DFT results

r²SCAN and r²SCAN+rVV10 run on monoclinic HgC4N2H4Br2 (C2/m) finished: optical permittivity ε_opt = 3.71, lattice contribution to the permittivity ε_latt = 2.83, refraction index = 1.93, birefringence = 0.114, sub-gap reflectivity R = 0.100, α_e = 20.7 Å³ per formula unit